* Sc5HfN6 in No. 12, uniaxial [100] strain of -1.5%, laterally clamped: HSE theoretical band gap 0.0 eV
* LuHBrI in P-3m1, P-3m1 order with 25% unlike pairs: HSE06+D3 theoretical band gap 4.1 eV
* Pb3Hg2Sn3S8 in No. 8: HSE theoretical band gap 0.6 eV
* CaYZn2Ga4 in No. 38: GGA-PBEsol theoretical band gap 0.0 eV
* CaCuO2 in Cmmm, +1.5% uniaxial strain along [001], other dimensions held: PBEsol+DMFT theoretical band gap 1.3 eV; vs experiment: unstrained CaCuO2 (P4/mmm): band gap 1.5 eV
* Ba2IrNiCd4 in Amm2: r²SCAN theoretical band gap 0.0 eV
* Lu4AsTe3 in No. 65: HSE12s theoretical band gap 0.0 eV
* MnCu5As in No. 123, pressurized to 20 GPa: r2SCAN+rVV10 theoretical band gap 0.0 eV
* Hf4ZnGaN2 in No. 187: HSE theoretical band gap 0.0 eV
* NbZr2Te3SSe2 in Cm: HSE06+D3(BJ) theoretical band gap 0.0 eV
* SiSn in No. 8, -1% (001) biaxial strain: HSE theoretical band gap 0.0 eV
* beta-quartz silica: HSE06@PBE theoretical band gap 7.5 eV; vs experiment: SiO2 (amorphous, fused silica): band gap 9.0 eV (298 K)